Computed values

- HfTaAl2 [P4/mmm]: r2SCAN interband ε2 (3 eV) 14, interband ε2 (5 eV) 9.1
- Sc2IrAl8 [P4/mmm]: r2SCAN reflectance (450 nm) 58 %, reflectance (550 nm) 56 %, reflectance (633 nm) 56 %, reflectance (650 nm) 55 %
- Hg(PF6)Cl [C2]: r²SCAN+rVV10 shifted to the HSE06 gap onset of direct absorption at 1 per μm 3.93 eV, calculated onset above band gap 0.28 eV, onset of direct absorption at 10 per μm 4.57 eV, direct absorption at 589 nm 0.00 per μm, efficiency of an ideal solar cell 0.5 μm thick by direct absorption 0.1 %
- Cu2NpIrO8 [Cmmm]: r²SCAN+U magnetic moment 0.00 μB/atom
- C8H14N4O6P2 [P-1]: r²SCAN+rVV10 nearest neighbours (H–O) 1.02 Å, nearest neighbours (H–N) 1.04 Å, nearest neighbours (C–H) 1.08 Å, nearest neighbours (N–N) 1.31 Å, nearest neighbours (C–N) 1.37 Å, nearest neighbours (P–O) 1.50 Å
- CsTlCu2Se2 [Cmcm]: r²SCAN+rVV10 volume 28.6 Å³/atom
- Mg4Pd5Bi4 [R3m]: r2SCAN reflectance (450 nm) 49 %, reflectance (550 nm) 38 %, reflectance (633 nm) 34 %, reflectance (650 nm) 35 %
- Cu3(PO4)2·H2O [C2/c]: r²SCAN+U energy above hull 0.0 meV/atom, density 4.07 g/cm³
- AcURu2 [R-3m]: r2SCAN electrons per atom (filled shells, Ac 6d) 1.9, band centre from the Fermi level (filled shells, Ac 6d) -1.61 eV, electrons per atom (filled shells, Ac 5f) 0.3, band centre from the Fermi level (filled shells, Ac 5f) -1.74 eV, electrons per atom (filled shells, U 6d) 3.1, band centre from the Fermi level (filled shells, U 6d) -2.98 eV
- NbWMoCr [F-43m]: r2SCAN interband ε2 (3 eV) 25, interband ε2 (5 eV) 17
- Nb2Ni3Se8 [Pbam]: r2SCAN energy above hull 0.0 meV/atom, cohesive energy 4.32 eV/atom, density 5.88 g/cm³
- SrIrZnSn [R3m]: r2SCAN plasma frequency 3.76 eV, rms Fermi velocity 7.24 ×10⁵ m/s, resistivity times mean free path 26.4 ×10⁻¹⁶ Ω m², lowest plasma frequency 1.94 eV, highest plasma frequency 4.39 eV, resistivity times mean free path along best axis 19.3 ×10⁻¹⁶ Ω m²
- K3In(IO3)6 [P-1]: r2SCAN bulk over shear modulus 1.41, longitudinal sound speed 3.59 km/s, transverse sound speed 2.17 km/s, mean sound speed 2.40 km/s, Debye temperature 279 K, minimum lattice thermal conductivity 0.67 W/(m K)
- LaCoGa2 [Cmmm]: r2SCAN plasma frequency 1.53 eV, rms Fermi velocity 1.69 ×10⁵ m/s, resistivity times mean free path 39.8 ×10⁻¹⁶ Ω m², lowest plasma frequency 1.25 eV, highest plasma frequency 1.86 eV, resistivity times mean free path along best axis 28.6 ×10⁻¹⁶ Ω m²
- Fe2Ni7 [P-62m]: r2SCAN shear modulus 80.0 GPa, Young's modulus 213 GPa, Poisson ratio 0.33, density 8.88 g/cm³, hydrostatic bulk modulus 208 GPa, universal anisotropy index 0.87
- ScV3O9 [C2/c]: r2SCAN shear modulus 23.6 GPa, Young's modulus 57.6 GPa, Poisson ratio 0.22, density 2.66 g/cm³, hydrostatic bulk modulus 32.5 GPa, universal anisotropy index 0.76
- Ca2PaNpO8 [P2/m]: r2SCAN r2SCAN gap without the coupling 1.08 eV
- YPd2Au8 [C2/m]: r2SCAN interband ε2 (3 eV) 11, interband ε2 (5 eV) 6.3
- CaBiCuSe3 [P21/m]: r²SCAN+rVV10 field gradient Vzz (Ca) -0.64 ×10²¹ V/m², field gradient's asymmetry (Ca) 0.95, quadrupole coupling size (Ca) 0.629 MHz, highest NQR line (Ca) 0.122 MHz, field gradient Vzz (Bi) -13.2 ×10²¹ V/m², field gradient's asymmetry (Bi) 0.40
- Mn3Nb(PO4)4 [P1]: HSE06 sizes of the largest moments within atomic spheres (Mn) 4.18 μB
- C8H20AgBiI5N [P-1]: r²SCAN+rVV10 nearest neighbours (C–H) 1.09 Å, nearest neighbours (C–N) 1.51 Å, nearest neighbours (Ag–I) 2.82 Å, nearest neighbours (Bi–I) 2.90 Å
- Ti2V2Mo3 [R-3m]: r2SCAN (remark: metallic, and in good metals electrons carry most of the heat) bulk over shear modulus 2.72, longitudinal sound speed 5.92 km/s, transverse sound speed 2.94 km/s, mean sound speed 3.30 km/s, Debye temperature 396 K, minimum lattice thermal conductivity 1.1 W/(m K)
- NbO(PO4) [Cc]: r²SCAN with spin–orbit coupling valence spin splitting 0.00 meV, conduction spin splitting 0.00 meV
- CuCr4O12 [C2]: HSE06 calculated least direct gap 1.67 eV
- Na2AgPdF6 [P1]: r2SCAN mean Bader charge (Na) 0.91 e, mean Bader charge (Ag) 0.88 e, mean Bader charge (Pd) 1.53 e, mean Bader charge (F) -0.71 e
- LaRhGa4Ge2 [P4/mmm]: r2SCAN calculated band gap 0.00 eV
- TlAgICl [P3m1]: r²SCAN with spin–orbit coupling valence spin splitting 0.00 meV, conduction spin splitting 0.00 meV, conduction spin splitting coefficient α 0.06 eV Å
- YMg3Ni2 [C2/m]: r2SCAN interband ε2 (3 eV) 11, interband ε2 (5 eV) 3.3
- Sc3Ni8Ga [R3m]: r2SCAN formation energy -0.45 eV/atom
- IrSbSe [P21/c], 193Ir nuclear gamma resonance (NGR) spectrum: r2SCAN isomer shift against Ir metal (Ir) -0.55 mm/s
- Pd2Au3 [P4/mmm]: r2SCAN (remark: elastically unstable) density 16.1 g/cm³
- Y2RhAl [P21/m]: r2SCAN resistivity times mean free path along worst axis 25.9 ×10⁻¹⁶ Ω m²